Q: What does HSE06-D3(BJ)//r2SCAN+rVV10 with a ωB97M-V cluster correction give for the etch step (*Si)3SiCl + Cl2(g) → (*Si)2SiCl2 + *SiCl (Cl2 breaking the Si-Si back bond) on Si(111) terminated with one H per outermost Si atom (simulation cell with a 1.15 nm² cross-section parallel to the surface) (remark: not checked against measurements)?
A: The adsorption energy of the reactant in the initial state, negative when bound is -0.24 eV.